ZrTa3Si4 (Pmm2)
functional: DFT (PBEsol)
density: 9.603 g/cm³
lattice constant a: 3.393 Å

TiN
functional: DFT (PBE)
density: 5.357 g/cm³
mean distance to the nearest neighbour: 2.125 Å
lattice constant a: 4.249 Å
mean distance from the N site to its 6 nearest neighbours: 2.125 Å
measured: density 5.4 g/cm³ (cubic (fcc)), a = 4.23 Å

SrCaCr2O4 (I4/mmm)
functional: DFT (PBE)
remark: not the ground state
density: 4.676 g/cm³
mean distance to the nearest neighbour: 2.117 Å
lattice constant a: 5.532 Å
lattice constant c: 6.862 Å
mean distance from the Cr site to its 4 nearest neighbours: 1.956 Å

InSc3O6 (Cm)
functional: DFT (PBEsol)
density: 4.699 g/cm³
mean distance to the nearest neighbour: 2.039 Å
lattice constant a: 11.89 Å
lattice constant b: 3.176 Å
lattice constant c: 6.769 Å
β of the conventional cell: 107.1 °

GaAlBAs3 (P3m1)
functional: DFT (PBE)
density: 4.516 g/cm³
mean distance to the nearest neighbour: 2.290 Å
lattice constant a: 3.829 Å
lattice constant c: 19.24 Å
mean distance from the As site to its first shell of neighbours: 2.355 Å

NiAgSnSb (Pmn21)
functional: DFT (PBE)
density: 8.453 g/cm³
mean distance to the nearest neighbour: 2.675 Å
lattice constant a: 3.326 Å
lattice constant b: 8.574 Å
lattice constant c: 5.607 Å
mean distance from the Ni site to its 10 nearest neighbours: 2.867 Å

GaAl2NSb2 (P3m1)
functional: DFT (PBE)
density: 4.567 g/cm³
mean distance to the nearest neighbour: 2.333 Å
lattice constant a: 3.976 Å
lattice constant c: 10.12 Å
mean distance from the Sb site to its 4 nearest neighbours: 2.614 Å

PdCd3 (Pm-3m), [001] axis strained uniaxially by -1.5%
functional: DFT (PBEsol)
density: 10.24 g/cm³
mean distance to the nearest neighbour: 2.931 Å
shortest distance from Pd to its first shell of neighbours: 2.931 Å
longest distance from Pd to its first shell of neighbours: 2.963 Å
mean transverse strain: 0.698 %

Ti3Cr3Al2C4 (P-3m1)
functional: DFT (PBEsol)
density: 5.034 g/cm³
mean distance to the nearest neighbour: 2.119 Å
lattice constant a: 2.936 Å
lattice constant c: 17.75 Å
mean distance from the Cr site to its first shell of neighbours: 2.001 Å

K2LiFeF6 (P-3m1)
functional: DFT (PBE)
density: 2.828 g/cm³
mean distance to the nearest neighbour: 2.160 Å
lattice constant a: 5.838 Å
lattice constant c: 5.073 Å
mean distance from the K site to its 12 nearest neighbours: 3.031 Å

TiCr3N4 (Pm-3m)
functional: DFT (PBEsol)
remark: not the ground state
density: 6.170 g/cm³
mean distance to the nearest neighbour: 2.060 Å
lattice constant a: 4.120 Å
mean distance from the Cr site to its 6 nearest neighbours: 2.060 Å

NaLiBi2O6 (R3)
functional: DFT (PBE)
density: 6.216 g/cm³
mean distance to the nearest neighbour: 2.119 Å
lattice constant a: 5.612 Å
lattice constant c: 15.98 Å
mean distance from the Bi site to its first shell of neighbours: 2.137 Å

Zn3CS (P3m1)
functional: DFT (PBEsol)
density: 5.784 g/cm³
mean distance to the nearest neighbour: 2.199 Å
lattice constant a: 3.574 Å
lattice constant c: 6.235 Å
mean distance from the S site to its 3 nearest neighbours: 2.384 Å

SnGe (P63mc)
functional: DFT (PBEsol)
density: 5.567 g/cm³
mean distance to the nearest neighbour: 2.643 Å
lattice constant a: 4.311 Å
lattice constant c: 7.092 Å
shortest distance from Sn to another atom: 2.643 Å

Au2Sn (P63/mmc)
functional: DFT (PBEsol)
density: 14.40 g/cm³
mean distance to the nearest neighbour: 2.834 Å
lattice constant a: 4.907 Å
lattice constant c: 5.671 Å
mean distance from the Sn site to its 11 nearest neighbours: 3.016 Å

In3PAs2 (C2221)
functional: r2SCAN meta-GGA
density: 5.279 g/cm³
mean distance to the nearest neighbour: 2.591 Å
lattice constant a: 6.042 Å
lattice constant b: 18.11 Å
lattice constant c: 6.041 Å

Ba3HfPb2O9 (P4/mmm)
functional: r2SCAN meta-GGA
density: 8.289 g/cm³
mean distance to the nearest neighbour: 2.286 Å
lattice constant a: 4.250 Å
lattice constant c: 12.74 Å
mean distance from the Pb site to its 6 nearest neighbours: 2.136 Å

Si3CO8 (C2)
functional: DFT (PBE)
density: 2.534 g/cm³
mean distance to the nearest neighbour: 1.529 Å
lattice constant a: 6.665 Å
lattice constant b: 6.660 Å
lattice constant c: 6.622 Å
β of the conventional cell: 90.29 °

BePr3PTe4 (P-43m)
functional: DFT (PBEsol)
density: 5.581 g/cm³
mean distance to the nearest neighbour: 2.698 Å
lattice constant a: 6.616 Å
mean distance from the Te site to its first shell of neighbours: 2.350 Å

Y2InGaO6 (P-6m2)
functional: DFT (PBEsol)
density: 5.787 g/cm³
mean distance to the nearest neighbour: 2.057 Å
lattice constant a: 3.588 Å
lattice constant c: 11.79 Å
mean distance from the Y site to its 6 nearest neighbours: 2.283 Å

Li6CuGa (P-6m2)
functional: r2SCAN meta-GGA
density: 2.339 g/cm³

Rb2PbO2 (P212121)
functional: DFT (PBEsol)
density: 5.547 g/cm³
mean distance to the nearest neighbour: 2.400 Å
lattice constant a: 5.792 Å
lattice constant b: 7.541 Å
lattice constant c: 11.24 Å
mean distance from the Rb site to its 4 nearest neighbours: 2.859 Å

NaAsF4 (R-3m)
functional: DFT (PBE)
density: 3.657 g/cm³
mean distance to the nearest neighbour: 2.179 Å
lattice constant a: 3.889 Å
lattice constant c: 18.08 Å
mean distance from the As site to its 8 nearest neighbours: 2.224 Å

CuBiH4 (Cmmm)
functional: DFT (PBE)
density: 6.623 g/cm³
mean distance to the nearest neighbour: 1.777 Å
lattice constant c: 3.033 Å
mean distance from the H site to its first shell of neighbours: 1.817 Å